Computed values

GGA-PBEsol gives Cd4MgS3Se2 (space group Cm) a formation enthalpy of -0.73 eV per atom.